1. β-Ga2O3 (C2/m), Te on O's site, charge +1, spin 1/2, on the O site with 3 Ga at a mean 1.91 Å, about Cs symmetry, nucleus: O with 3 Ga at 1.85 to 1.94 Å, 3.26 Å from the atom with the most spin, mean of 2 alike: HSE (remark: this charge is never the stable one) p-orbital spin population in the atom's PAW sphere 0.020 electrons
2. La on Si's site near the interface of SiO2 on the polar faces of 4H-SiC, 3.0 Å into the amorphous SiO2 from interface 2, the C face, (000-1), of 4H-SiC against SiO2, at a site bonded to 1 C + 3 O: HSE (remark: one site in one model) spin-only total magnetic moment of the supercell, charge state -1 0.00 μB, d(La–O), shortest bond of the La atom, q = -1 2.115 angstrom, IAO charge of the La atom, charge state -1 1.20 e